Calculated properties

PdPt5Cu2 (I4/mmm) / PET-OMat-S (machine-learned potential) / shear modulus (Hill average) 60.93 GPa / Young's modulus (Hill average) 166.2 GPa / highest zone-centre vibration of the computed cell 215.6 cm⁻¹ / energy of mixing from Pt3Cu and Pd3Cu in the P4/mmm structure -16.16 meV/atom / Poisson's ratio (Hill average) 0.363 / longitudinal speed of sound in a polycrystal 4.071 km/s